DFT results

* amorphous InGaZnO4, Ga atom (bonded to 6 O; 3.92 Å from the defect) at interstitial H (charge +1; as a hydroxyl; nearest metals Ga at 2.3 Å, In at 2.6 Å, Ga at 2.6 Å, Zn at 2.7 Å and Ga at 2.9 Å): DFT (r2SCAN) (remark: such values missed their lab check; a learned potential made the glass) ⁷¹Ga quadrupolar coupling constant C_Q -6.9 MHz, asymmetry η_Q of the quadrupole coupling tensor 0.89